DFT results

- hexagonal TaSrGe<sub>3</sub> (P6<sub>3</sub>/mmc, No. 194): r2SCAN meta-GGA V/N 21 Å³/atom